bare TiN(100) slab, reaction [C4H10N]* + Mo(CO)6 → [C4H10N]Mo(CO)5* + CO at a full inhibitor layer of butylamine (bound by BuNH2 → C4H10N* + ½ H2; 5.6 per nm²), 1.78 nm² cell, gas at 10 Pa; transition-state theory on r²SCAN+rVV10 (remark: not checked against measurements; from a constrained structure, not a true saddle; with estimated vibrations); lg of the reactive collision probability at the surface at 250 °C: -38.3
clean tungsten (110) surface, reaction [C5H14NSi]* + Si(OH)(OtBu)3 → OH* + [C5H14NSi]Si(OtBu)3* (Si(OH)(OtBu)3 = tris(tert-butoxy)(hydroxy)silane) at a full inhibitor layer of (dimethylamino)trimethylsilane (bound by SiMe3(NMe2) → SiC5H14N* + ½ H2; 2.0 per nm²), 1.48 nm² cell; r²SCAN+rVV10 (remark: not checked against measurements; from a constrained structure, not a true saddle); ETS − E(separated reactants): 3.71 eV; Ea from the adsorbed state: 4.56 eV
amorphous Ta2O5 surface with an OH density of 4.7 nm⁻² and chemisorbed O-MoH(C5H5)2* formed when MoCp2H2 reacts at O-H* and releases H2, reaction MoH(C5H5)2* + H2 → MoH2(C5H5)2* + H* (with that H on an atom that held the fragment, and then MoC10H12 leaves to the gas), 1.27 nm² cell, gas at 10 Pa; transition-state theory on optB88-vdW//r²SCAN+rVV10 (remark: not checked against measurements; one patch of a glass that a learned potential made; the precursor's own reaction is doubtful; the slab has a lower form); Arrhenius desorption energy E_des of the gaseous product, T = 250 °C: 1.34 eV; common logarithm of k_des in s⁻¹ for the volatile product at 250 °C: 5.6
amorphous SiO2 surface with an OH density of 4.1 nm⁻², reaction O-H* + Ru(EtCp)2 → O-Ru(EtCp)* + EtCpH (Ru(EtCp)2 = bis(ethylcyclopentadienyl)ruthenium) at a full inhibitor layer of (dimethylamino)trimethylsilane (bound by SiMe3(NMe2) + H* → SiC3H9* + C2H7N; 2.8 per nm²), less one molecule per cell,, 1.45 nm² cell, gas at 10 Pa; transition-state theory on HSE06-D3(BJ)//r²SCAN+rVV10 (remark: not checked against measurements; one patch of a glass that a learned potential made; the slab has a lower form; with estimated vibrations); common logarithm of k_des in s⁻¹ for the volatile product at 250 °C: 10.9
OH-terminated monoclinic HfO2(-111) (2.3 terminal and 2.3 bridging OH nm⁻²), MoCl5 adsorbed, 1.31 nm² cell; optB88-vdW//r²SCAN+rVV10 (remark: not checked against measurements; includes a rearrangement of the surface); ΔE_ads for the molecularly adsorbed state (negative = stable): -3.01 eV
bare Ru(0001), reaction CoCp2 → C10H9Co* + H* (by C-H scission; CoCp2 = bis(cyclopentadienyl)cobalt) at a full inhibitor layer of aniline (bound by aniline → C6H6N* + ½ H2; 1.9 per nm²), 1.57 nm² cell; r²SCAN+rVV10; r‡(C–H) for the reacting atoms: 1.41 angstrom; r‡(H–Ru) for the reacting atoms: 1.68 angstrom; r‡(C–Ru) for the reacting atoms: 2.09 angstrom
bare CoSi2(111) with the surface stacking sequence Si/Co/Si, reaction [C6H5N]H* + Hf(NMe2)4 → [C6H5N]Hf(NMe2)3* + HNMe2 (Hf(NMe2)4 = tetrakis(dimethylamido)hafnium) at a full inhibitor layer of aniline (bound by aniline → C6H6N* + H*; 3.6 per nm²), less one molecule per cell,, 1.10 nm² cell, gas at 10 Pa; transition-state theory on r²SCAN+rVV10 (remark: not checked against measurements; an unconfirmed saddle; the true top may be higher; with estimated vibrations); lg(r_net / s⁻¹) per site, competing pathways excluded, T = 150 °C: -3.7; lg(r_net / s⁻¹) per site, competing pathways excluded, T = 250 °C: -4.5; lg(r_net / s⁻¹) per site, competing pathways excluded, T = 350 °C: -5.0
w-CoO(0001) with a bridging OH density of 5.7 × 10¹⁴ cm⁻² (Co native oxide model), MoO2Cl2 adsorbed on a full inhibitor layer of aniline (bound by aniline + OH* → C6H6N* + H2O; 3.6 per nm²), less one molecule per cell,, 1.40 nm² cell; transition-state theory on r²SCAN+rVV10 (remark: not checked against measurements; with estimated vibrations); Arrhenius Ea for molecular desorption at 400 °C: 2.16 eV; log10 of the prefactor of molecular desorption in s⁻¹ at 400 °C: 17.7; log10 k_des (k_des in s⁻¹) for desorption of the intact molecule at 250 °C: -3.1; log10 k_des (k_des in s⁻¹) for desorption of the intact molecule at 400 °C: 1.5; log10 k_des (k_des in s⁻¹) for desorption of the intact molecule at 550 °C: 4.5
unpassivated (010)-oriented NiSi (Pnma axes, with b the smallest lattice constant), (cyclopentadienyl)tris(dimethylamido)hafnium adsorbed, 1.13 nm² cell; transition-state theory on rev-vdW-DF2//r²SCAN+rVV10 (remark: not checked against measurements; the slab has a lower form); Arrhenius Ea for molecular desorption at 250 °C: 1.72 eV; log10 k_des (k_des in s⁻¹) for desorption of the intact molecule at 150 °C: 1.6; log10 k_des (k_des in s⁻¹) for desorption of the intact molecule at 250 °C: 5.5; log10 k_des (k_des in s⁻¹) for desorption of the intact molecule at 350 °C: 8.1; log10 k_des (k_des in s⁻¹) for desorption of the intact molecule at 450 °C: 10.0
bare Rh(111), reaction MoCl5 → MoCl4* + Cl* at a full inhibitor layer of (dimethylamino)trimethylsilane (bound by SiMe3(NMe2) → SiC5H14N* + ½ H2; 2.0 per nm²), 0.99 nm² cell; r²SCAN+rVV10 (remark: an unconfirmed saddle; r2SCAN+rVV10's magnetism here may be an artefact; the inhibitors move aside, over an unknown barrier); Bader charge on the reacting Mo atom in the transition state: 1.56 e; Bader charge on the reacting Cl atom in the transition state: -0.48 e
amorphous InGaZnO4 surface with an OH density of 6.9 nm⁻², reaction MoF6 → MoF5* + F* (with one of the surface's O pulled off it and onto the Mo), 1.16 nm² cell, gas at 10 Pa; transition-state theory on rev-vdW-DF2//r²SCAN+rVV10 (remark: this method missed its lab check on sticking probabilities; a lower, reacted state exists; an approximate top, which may be no true saddle; includes a rearrangement of the surface; one patch of a glass that a learned potential made; other bonds change too; the product can fall back, so it assumes a further step that takes 1 s; the saddle covers only part of the step; the saddle may be that of another motion; the slab has a lower form; with estimated vibrations); lg(r_net / s⁻¹) per site, competing pathways excluded, T = 150 °C: 2.5; lg(r_net / s⁻¹) per site, competing pathways excluded, T = 250 °C: 2.3; lg(r_net / s⁻¹) per site, competing pathways excluded, T = 350 °C: 1.9; lg(r_net / s⁻¹) per site, competing pathways excluded, T = 450 °C: 0.2
Cl(0.5 ML, fourfold hollow)/Cu(100) in a c(2×2) structure, reaction MoO2Cl2 → MoO2Cl2 (which only trades Cl with the surface, and is left with no bond to it), 1.01 nm² cell; rev-vdW-DF2//r²SCAN+rVV10 (remark: not checked against measurements; a product has no bond to the surface, and might desorb); ΔEr for forming the adsorbed products from the non-interacting reactants: -0.34 eV